Simulation summary

* Al-doped Σ9 (221)[1-10] symmetric tilt grain boundary of fcc Rh, one solute atom per 0.87 nm²: RPBE (remark: the same calculation in r2SCAN missed its lab check) solute segregation energy to the lowest-energy site from a substitutional site in bulk Rh (negative if bound) -0.08 eV